Task: estimate the DFT-LDA result for Ir2Ru4TaW (C2/m).
Answer: formation energy from the elements -0.28 eV/atom